* In(CH3)3/RuAl(110) (clean surface), coverage 1.00 per nm², intact: r²SCAN+rVV10 (remark: at best metastable, as a reacted form is lower in r2SCAN+rVV10) Q_Bader(adsorbate), net -0.21 e, adsorption-induced work function change -0.47 eV
* silver (Ag) (#225), sulfur substitutional: DFT-PBEsol (remark: this method missed its lab check) diagonal component of the isotropic elastic dipole tensor, P11 = P22 = P33 (positive for lattice expansion) 0.7 eV
* gas-phase EI fragmentation Mn(CO) + e⁻ → [CO]⁺ + Mn + 2e⁻: r²SCAN-D4//ωB97X-D3(BJ) (remark: not checked against measurements) thermodynamic threshold (T = 0 K) 13.84 eV
* monoclinic HfO2 (P21/c), interstitial C, in its lowest form at each charge: hybrid DFT (HSE06) (remark: the supercell may bias an open shell's anisotropy; not checked against measurements) formation energy relative to the unstrained crystal at -1.5% hydrostatic volume strain, charge +1, Fermi energy at the valence band edge 68 meV, formation energy relative to the unstrained crystal at +1.5% hydrostatic volume strain, charge +1, Fermi energy at the valence band edge -73 meV, strain-induced shift in formation energy under -2% in-plane biaxial strain on (001), q = +1, EF = E_VBM 235 meV, strain-induced shift in formation energy under +2% in-plane biaxial strain on (001), q = +1, EF = E_VBM -229 meV, change in defect formation energy at -1% strain under uniaxial stress along [100], charge state +1, Fermi level at the VBM 8 meV, change in defect formation energy at +1% strain under uniaxial stress along [100], charge state +1, Fermi level at the VBM -9 meV
* gas-phase dissociative ionization e⁻ + HfCl4(py) → HfCl3(py) + Cl⁺ + 2 e⁻, py: pyridine: ωB97M-V//ωB97X-D3(BJ) (remark: not checked against measurements) thermodynamic threshold (T = 0 K) 17.78 eV
* O interstitial in an Ru(0001)/amorphous Al2O3/Ru(0001) stack, 8.3 Å from the electrode's outer plane at interface 1, in the amorphous Al2O3, 10.5×10¹³ per cm²: LAK (remark: one site in one model; includes a wider rearrangement of the stack; a lone defect's would differ; far spins add noise; only one void was searched; not checked against measurements) E_f(EF,electrode) relative to molecular O2 -2.48 eV
* In vacancy decorated with 3 H atoms near the amorphous Al2O3/amorphous In3GaZn2O8 interface, 2.3 Å into the amorphous In3GaZn2O8 from interface 1: hybrid DFT (HSE06) (remark: one site in one model) spin-only total magnetic moment of the supercell, charge state +2 0.00 Bohr magnetons
* a-SiO2 slab with 4.1 surface OH per nm², 3-hexyne adsorbed, 1.45 nm² cell: r²SCAN+rVV10 (remark: one patch of a glass that a learned potential made; the slab has a lower form) change in the cell's dipole moment on adsorption (positive if its positive end points outward) 0.20 e Å, zero-point correction to the adsorption energy, ΔE_ZPE 0.03 eV, molar entropy of adsorption (harmonic) at 250 °C and 1 bar -158 J/(mol K)